Calculated properties

- amorphous Si3N4 with 4.3 F and 4.3 NH per nm², etch step (*N)SiF3 + Cl(g) → *N• + SiClF3(g) (Cl• breaking the last Si-N back bond, from the Si side; once the site has reacted with 2 HF), one Si at the site coordinated before the step to F at 1.57, 1.58 and 1.58 Å and N at 1.67 Å, 1.16 nm² simulation cell: HSE06-D3(BJ)//r²SCAN+rVV10 (remark: not checked against measurements; its edge-sharing tetrahedra may be unusually reactive; one patch of a glass that a learned potential made; one site of one small amorphous model; the product is barely a minimum; the surface is metastable, as it has a lower form; without the halogen atom's spin-orbit coupling) reaction energy to the adsorbed products, referenced to the separated reactants, excluding desorption 0.12 eV
- dissociation of adsorbed Ta(CH3OH)(CH3O)3(NH2) to adsorbed Ta(CH3O)3(NH2) and CH3OH on N-terminated ε-TaN(10-11): RPBE//rev-vdW-DF2 (remark: this method puts whole depositions too far uphill) energy change of the surface reaction, each species adsorbed on its own -0.97 eV
- amorphous ZnSnO3, reaction Zn-O + H2 → Zn-H + H-O of one molecule with one Zn-O bond, at one 1.99 Å bond picked as typical, with the attacked Zn bonded to 4 O, and the leaving O to 4 Zn at angles of 90°, 109° and 113° to the bond: PBE0-D3(BJ) on r²SCAN+rVV10 geometries (remark: the same calculation in r2SCAN+rVV10 missed its lab check on reaction energies; a learned potential made the glass; other bonds change too; the search is unsure in glasses with a metal; reducing the cations instead may be far more favourable) product-state energy with the free molecule plus empty glass as the zero of energy (negative = more stable) 0.77 eV
- decomposition of chemisorbed or physisorbed CH2C(O)CHC(CH2)O to surface-bound CH2C(O)CHC(CH)O and H on Al/Ru-terminated RuAl(110): RPBE//rev-vdW-DF2 (remark: not checked against measurements) energy change of the surface reaction, each species adsorbed on its own -0.26 eV
- N2H4* → 2 NH2* step on Mo(110) bearing an adlayer of 1.1 C6H6/nm², surface cell area 1.75 nm²: optB88-vdW//rev-vdW-DF2 (remark: not checked against measurements) energy change of the surface reaction, each species adsorbed on its own -2.79 eV
- amorphous Si42C10O64 cell representing H-free SiOC with 9 at.% C, reaction Si-C + HBr → Si-Br + H-C of one molecule with one Si-C bond, attack at Si with 3 O and 1 C nearest neighbors, breaking a typical 1.85 Å bond to C, which has 4 Si neighbors and bond angles of 106°, 114° and 122° with that bond: r²SCAN on r²SCAN+rVV10 geometries (remark: the same calculation in r2SCAN+rVV10 missed its lab check on reaction energies; the glass is a bond-switching model) product-state energy with the free molecule plus empty glass as the zero of energy (negative = more stable) 0.16 eV
- reaction Zr(CH3O)(MeCp)2(CH3)* → Zr(MeCp)2(CH3)* + CH3O* on Si-terminated ZrSi2(021) (axes c < a < b): r²SCAN+rVV10//rev-vdW-DF2 (remark: this method puts whole depositions too far uphill) energy change of the surface reaction, each species adsorbed on its own -0.62 eV
- the reaction Si3H8* → SiH3SiHSiH3* + H* on Si-terminated tetragonal WSi2(112) precovered with 9.6 Si per nm², 1.24 nm² cell: rev-vdW-DF2 (remark: not checked against measurements; the surface itself rearranges) energy change of the surface reaction, each species adsorbed on its own -0.89 eV
- *HCHO → *CH2 + *O over Ir(100): RPBE//rev-vdW-DF2 (remark: not checked against measurements) energy change of the surface reaction, each species adsorbed on its own -0.31 eV
- reaction Cu(cyclo[CH2CH2CHCHCH2CHCHCH])(hfac)* → Cu(hfac)* + cyclo[CH2CH2CHCHCH2CHCHCH]* on Al/Cu-terminated η2-CuAl(001) (axes b < c < a), hfac: hexafluoroacetylacetonate: optB88-vdW//rev-vdW-DF2 (remark: this method puts whole depositions too far uphill; close to its periodic image, so may depend on the cell's size) energy change of the surface reaction, each species adsorbed on its own -0.20 eV
- Ni(111) + 1.2 Cl nm⁻² (terrace), etch step *NiCl + *Cl → NiCl2(g) (the Ni is an adatom, and takes Cl from the terrace), 0.83 nm² surface cell: r²SCAN+rVV10 (remark: not checked against measurements; the open-shell product is less sure) reaction energy including product desorption 3.14 eV, energy to desorb the gaseous product 3.20 eV
- hydroxylated bixbyite In2O3(111), with 3.4 bridging OH per nm², reaction O-InMe2* + OH → O-InMe(OH)* + Me (ligand's substitution by a radical; following O-H* + InMe3 → O-InMe2* + CH4; the grafted In is bonded to one O and one OH of the surface), 1.78 nm² cell: rev-vdW-DF2//r²SCAN+rVV10 (remark: not checked against measurements; other bonds change too) energy of the separated products relative to the separated reactants -1.36 eV, desorption energy of the volatile product 0.19 eV
- decomposition of chemisorbed or physisorbed SiHF2 to surface-bound SiHF and F on Si/Ti-terminated Ti5Si3(0001): rev-vdW-DF2 (remark: not checked against measurements; the program warned about an electronic state) energy change of the surface reaction, each species adsorbed on its own -0.84 eV
- surface reaction CH2CCHNCH* → CH2CCHN* + CH* on θ-phase CuAl2(101) (Al/Cu termination): RPBE//rev-vdW-DF2 (remark: not checked against measurements; the surface itself rearranges) energy change of the surface reaction, each species adsorbed on its own 0.06 eV
- amorphous phase of La2O3, reaction La-O + HCl → La-Cl + H-O of one molecule with one La-O bond, at one 2.78 Å bond picked for a low transition state and for a low product, with the attacked La bonded to 7 O, and the leaving O to 4 La at angles of 83°, 103° and 163° to the bond: PBE0-D3(BJ) on r²SCAN+rVV10 geometries (remark: the same calculation in r2SCAN+rVV10 missed its lab check on reaction energies; a learned potential made the glass; other bonds change too; the search is unsure in glasses with a metal; the molecule falls apart with no barrier; counted from a lower form of the glass) product-state energy with the free molecule plus empty glass as the zero of energy (negative = more stable) -3.06 eV
- the reaction SiBrCl2* → SiBrCl* + Cl* on Si-terminated Mo5Si3(110): r²SCAN+rVV10//rev-vdW-DF2 (remark: not checked against measurements) energy change of the surface reaction, each species adsorbed on its own -0.89 eV
- mono-F-terminated Si(100)-(2×1) (one F bonded to each dimer atom), etch step (*Si)2SiF2 + Br(g) → (*Si)SiBrF2 + *Si• (Br• breaking the Si-Si back bond; once the site has reacted with 1 F2), 1.18 nm² surface cell: rev-vdW-DF2//r²SCAN+rVV10 (remark: not checked against measurements; the path was followed in a higher electronic state; without the halogen atom's spin-orbit coupling) reaction energy ΔEr from the isolated reactants to the product -1.39 eV
- reaction AlH2(N(CH3)2)* → AlH2* + N(CH3)2* on Al-terminated D023-ZrAl3(110): RPBE//rev-vdW-DF2 (remark: this method puts whole depositions too far uphill) energy change of the surface reaction, each species adsorbed on its own -0.01 eV
- N2O* → N2* + O* on Ru(0001) precovered with 1.3 hfac nm⁻², 1.59 nm² cell, hfac: hexafluoroacetylacetonate: rev-vdW-DF2 (remark: not checked against measurements) energy change of the surface reaction, each species adsorbed on its own -3.00 eV
- the reaction Zn(C2H5)* + H* → Zn* + C2H6* on Pt(111): rev-vdW-DF2 (remark: this method puts whole depositions too far uphill) energy change of the surface reaction, each species adsorbed on its own -0.15 eV
- InAs (111)B (clean, 2x2 reconstruction), reaction Al(CH3)3(g) → Al(CH3)2* + CH3* (dissociative adsorption) at two atoms of one trimer (bare As and bare As), 1.92 nm² surface cell: r²SCAN+rVV10 (remark: not checked against measurements; other bonds change too) overall reaction energy, from the separated reactants to the product 0.55 eV
- *CHOH → *COH + *H over Rh(100): optB88-vdW//rev-vdW-DF2 (remark: not checked against measurements) energy change of the surface reaction, each species adsorbed on its own -0.59 eV
- Ge(100)-(2×1), with one H on each dimer atom, etch step (*Ge)2(*GeH)Ge• + FNO(g) → (*Ge)2(*GeH)GeF + NO(g) (the dangling bond taking F from FNO), 1.28 nm² cell: HSE06-D3(BJ)//r²SCAN+rVV10 with a ωB97M-V cluster correction (remark: not checked against measurements) ΔE_rxn with reactants and products at infinite separation -2.20 eV, E(adsorbed products) − E(separated reactants) -2.38 eV, E_des of the gaseous product 0.18 eV
- amorphous phase of SrTiO3, reaction Sr-O + HF → Sr-F + H-O of one molecule with one Sr-O bond, at a representative 2.65 Å Sr–O bond, with the attacked Sr coordinated by 7 O, and the leaving O by 1 Ti and 3 Sr at 101°, 116° and 125° to that bond: rev-vdW-DF2 on r²SCAN+rVV10 geometries (remark: the same calculation in r2SCAN+rVV10 missed its lab check on reaction energies; a learned potential made the glass; other bonds change too; the search is unsure in glasses with a metal; the molecule falls apart with no barrier) product-state energy with the free molecule plus empty glass as the zero of energy (negative = more stable) -0.77 eV